Within r²SCAN, CsSc₁₈C₉ in P-31m (remark: the magnetic order is undecided) is found to have a largest local moment of 0.05 Bohr magnetons, a saturation magnetic polarisation J_s of 0.00 T and an abs(P(E_F)) of 0.00 %.
Within r²SCAN, MnW₆O₁₂ in R-3 (remark: the magnetic order is undecided) is found to have a largest local moment of 4.12 Bohr magnetons, a saturation magnetic polarisation J_s of 0.25 T and an energy by which FM order is favored over the best competing order of -4 meV per magnetic atom.
Nb3S4 in P-1 was studied in r²SCAN+rVV10, where its largest local moment equals 0.64 Bohr magnetons, its saturation magnetic polarisation J_s equals 0.00 T, its abs(P(E_F)) equals 0.00 % and its energy by which FM order is favored over the best competing order equals -16 meV per magnetic atom.
Ba₆Bi₄O in P4/mnc was studied in r²SCAN+rVV10, where its largest local moment equals 0.20 Bohr magnetons, its saturation magnetic polarisation J_s equals 0.00 T and its energy by which FM order is favored over the best competing order equals -7 meV per magnetic atom.
Within r²SCAN, Zr4Fe6AlSi in P-3m1 is found to have a largest local moment of 2.31 Bohr magnetons, a saturation magnetic polarisation J_s of 0.00 T, an abs(P(E_F)) of 0.00 % and an energy by which FM order is favored over the best competing order of -5 meV per magnetic atom.
GdCuO₃ in R-3c was studied in HSE06, where its largest local moment equals 6.87 Bohr magnetons and its saturation magnetic polarisation J_s equals 0.00 T.
Within r²SCAN+U+rVV10, Fe12O13 in P1 is found to have a largest local moment of 3.82 Bohr magnetons, a saturation magnetic polarisation J_s of 0.00 T and an energy by which FM order is favored over the best competing order of -78.7 meV per magnetic atom.
Fe8TiO14 in R3 was studied in r²SCAN+U, where its largest local moment equals 4.00 Bohr magnetons, its saturation magnetic polarisation J_s equals 0.49 T and its energy by which FM order is favored over the best competing order equals -205 meV per magnetic atom.